According to HSE06 + transition-state theory with a kT/h prefactor, a Si DB backed by three O atoms near the Si₀.₅Ge₀.₅(001)/SiO₂ interface, Si₀.₅Ge₀.₅ strained to Si (3.6 Å into the amorphous SiO2 from interface 2, total charge 0, reaction: Si-F + H2O → Si-OH + HF) (remark: one path at one site in one model; not checked against measurements) has a log10 of the ZPE-corrected forward rate constant in s⁻¹ at 125 °C of -1.6 and a log10 of the ZPE-corrected forward rate constant in s⁻¹ at 400 °C of 4.6.
At the hybrid DFT (HSE06) level, substitutional F on the O site neighboring substitutional F on the O site (FO–FO) in rutile (TiO₂) (charge 0, spin 1, about C2 symmetry, nucleus: Ti with 6 O at 2.00 to 2.03 Å, with the most spin, mean of 2 alike) (remark: not checked against measurements) shows a nuclear quadrupole coupling constant C_Q of ⁴⁷Ti of 36.1 MHz and a η of 0.05.
According to HSE06-D3(BJ)//r2SCAN+rVV10 with a ωB97M-V cluster correction, the reaction N-H* + Pt(MeCp)Me3 → N-Pt(MeCp)Me2* + CH4 (first ligand exchange) on β-Si₃N₄(0001) functionalized with 6.0 NH₂ and 6.0 NH per square nanometer (periodic cell with a 1.50 nm² cross section) (remark: r2SCAN+rVV10 missed its lab check on barriers) has an E_a (from the adsorbed state) of 2.42 eV, an energy of the transition state with respect to the infinitely separated reactants of 1.73 eV, a reverse barrier height measured from the adsorbed product state of 1.32 eV and an overall barrier height including desorption, max(E_j − E_i) over all states i and later states j of 2.42 eV.
At the HSE06//r2SCAN+rVV10 level, the removal of one surface atom as SiI(g) on I-exchanged Si(110):H (one H per top Si atom) with 2.4 H per nm² converted to I (lateral cell area of 1.25 nm²) (remark: not checked against measurements; an upper bound) shows a ΔE_removal at the most favorable site found, with any ligands drawn from the surface of 5.42 eV.
At the optB86b-vdW on r2SCAN geometries level, dissolved Y in CoSi2 (Fm-3m) (rich limits set by the pure elements or spontaneous vacancies, ignoring other compounds) (remark: the same calculation in r2SCAN missed its lab check; this route is in doubt) shows an equilibrium E_a for Co-vacancy-assisted diffusion from the ground-state site, Co-rich of 5.89 eV and an equilibrium activation energy for diffusion by the Co vacancy mechanism, relative to its most stable site (Si-rich limit) of 2.54 eV.
At the HSEsol level, substitutional Sc on the Hf site neighboring an interstitial H atom (Sc_Hf–Hᵢ) in baddeleyite-type HfO₂ (lowest-energy structure taken separately for each charge) (remark: the pair may not be bound; not checked against measurements) shows an Ω_rel for q = -2 with E_F at the valence-band maximum of 8.0 Å³, a relaxation volume in charge state -2 with the Fermi level at the conduction band minimum of 4.4 Å³, a sensitivity of the defect formation energy to biaxial tensile strain in the (001) plane, charge state -2, electron chemical potential at the VBM of -108 meV/% and a strain derivative of the defect formation energy under uniaxial tension along [100], charge state -2, Fermi level at the VBM of -158 meV/%.
At the hybrid DFT (HSE06) level, a substitutional S atom neighboring a substitutional Si atom (SGe–SiGe) in diamond-cubic Ge (at the measured lattice, charge +1, spin 1/2, about Cs symmetry, nucleus: Ge with 4 Ge at 2.44 to 2.45 Å, 3.92 Å from the atom with the most spin, mean of 2 alike) (remark: the isotropic part lacks core polarization) shows a ⁷³Ge isotropic HF parameter a of -17.5 MHz and a b(⁷³Ge) (hyperfine tensor with A∥ = a + 2b) of -1.45 MHz.
According to HSE06 on r2SCAN geometries, an O atom (bonded to 3 In; 2.84 Å from the defect) at interstitial H (charge -1; as a hydroxyl; nearest metals Ga at 2.3 Å, In at 2.3 Å, In at 2.6 Å, In at 2.9 Å and Ga at 2.9 Å) in amorphous In-Ga-Zn-O (In:Ga:Zn = 3:2:1) (remark: such values missed their lab check; a learned potential made the glass; it may ionize in a larger cell; metals trap two of the electrons, and in HSE06 such forms are almost never as stable as charge +1) has a ¹⁷O quadrupolar coupling constant C_Q of 5.92 MHz.
At the r2SCAN molecular dynamics level, the recoil ejection of AlF from the surface of clean Al(110) surface after addition of 13.3 F/nm² (AlF with its shared ligands kicked outward normal to the surface, its Al bonded to 1 surface Al and 5 surface F atoms, its F atoms making 1 bonds to surface Al, Al 2.37 Å under the uppermost atom, 0.90 nm², 0 K, one run at 12.36 eV recoil) shows an AlF kinetic energy perpendicular to the surface at 7.68 fs of 10.20 eV, an AlF kinetic energy perpendicular to the surface at 16.6 fs of 6.68 eV, an AlF kinetic energy perpendicular to the surface at 27.33 fs of 4.21 eV, an AlF kinetic energy perpendicular to the surface at 39.33 fs of 2.78 eV, an AlF kinetic energy perpendicular to the surface at 55.7 fs of 1.75 eV and an AlF kinetic energy perpendicular to the surface at 76.85 fs of 1.18 eV.
At the r2SCAN on HSE06 geometries level, substitutional Cl on the C site neighboring substitutional vanadium on the Si site in 4H-SiC (4H polytype, charge +1, spin 3/2, on the quasi-cubic site of C and the quasi-cubic site of Si, about Cs symmetry, nucleus: V with 4 C at 1.98 to 2.43 Å and 1 Cl at 2.35 Å, part of the defect and with the most spin) (remark: transition-metal guests' couplings missed their lab check; the orbital term is left out, and may be large) shows an A_iso(⁵¹V) of -35.6 MHz and a b(⁵¹V) (A_∥ = a + 2b) of 24.8 MHz.
At the RPBE on rescaled r2SCAN geometries level, the Cl–Cl solute pair (both atoms on Mo lattice sites) in Mo (Im3̄m) (108 sites, pair separation 2.59 Å, site-to-site distance 2.73 Å, zero shared host neighbours) (remark: the same calculation in r2SCAN missed its lab check on indium's pairs in Cu and Ag) shows a binding energy (positive for attraction) of 0.876 eV.
At the RPBE-D3//r2SCAN+rVV10 level, SF6 adsorbed on bare In0.5Ga0.5As(110) (coverage 0.69 per nm², reacted: split into SF3 (unbound), F (on In), F (on As) and F (on Ga), 3 S-F bonds opened) (remark: the same calculation in r2SCAN+rVV10 missed its lab check; the alloy is an ordered stand-in; other products may be lower) shows a reactive adsorption energy from the gas (negative if exothermic) of -2.66 eV.
According to ωB97M-V without VV10//ωB97X-D3(BJ), gaseous Ti(CH2tBu)Cl3 (name: trichloro(neopentyl)titanium) (remark: not checked against measurements) has an isotropic static electronic polarizability of 21.2 Å³.
At the rev-vdW-DF2 level, the reaction SiH2I2* → SiHI2* + H* on Ru/Si-terminated CsCl-type RuSi(110) precovered with 7.2 Cl per nm² (0.97 nm² cell) (remark: this method missed its lab check on clean surfaces' barriers; the surface itself rearranges; the layer rearranges into a higher form than its reference, and a lower one may exist; it binds differently on the clean surface; the clean surface's value is doubtful) shows a transition-state energy relative to that on the clean surface, both referenced to the gas phase of 1.78 eV.
According to DFT (r2SCAN), an O atom (bonded to 1 In and 3 Zn; 2.56 Å from the defect) at an O vacancy with one H 2.8 Å away (charge -1; as H on metal; the missing O was bonded to 2 In and 1 Zn; the metals nearest to the vacant site are In at 1.8 Å, Zn at 1.9 Å, In at 2.5 Å, Zn at 2.7 Å and In at 3.6 Å) in non-crystalline In-Zn oxide of metal composition In:Zn = 5:1 (remark: not checked against measurements; a learned potential made the glass; it may ionize in a larger cell; metals trap two of the electrons, and in HSE06 such forms are almost never as stable as charge +1; without the cell's charged background, about 0.2 eV higher per unit of positive charge; with the core hole its sign may differ) has an initial-state O 1s core-level binding energy shift relative to the O average in the defect-free film of 0.19 eV and an initial-state ΔBE(O 1s) vs. the same atom without the defect of -0.05 eV.
According to a collision-limit estimate on ωB97M(2)//PBE0-D3(BJ), the gas-phase reaction AlMeCl2(AsH3) → AlMeCl2 + AsH3 (remark: not checked against measurements) has a log₁₀ of the upper-bound high-pressure-limit rate coefficient in s⁻¹ at 200 °C of 12.4.